Computed values

MoTiSe2Te2 in P3m1, No. 156, neutral Te-on-Ti antisite defect, relative to the pure elements, supercell of 24 atoms by PET-OMat-S (machine-learned potential) (remark: doubtful: it includes the strain energy of another functional's geometry) => ΔE_f 3.6 eV
GaAlN2 in P3m1, neutral Al vacancy, 36-atom cell, from the pure elements by PET-OMat-S (machine-learned potential) => ΔE_f 9.2 eV
W2SSe3 in P-1, neutral Se-on-S antisite, 24-atom cell, from the pure elements by r²SCAN (remark: doubtful: it includes the strain energy of another functional's geometry) => ΔE_f 0.5 eV
Ta2NbSi6 in C222, neutral Si-on-Ta antisite, 36-atom cell, from the pure elements by r²SCAN+rVV10 (remark: doubtful: it includes the strain energy of another functional's geometry) => ΔE_f 4.8 eV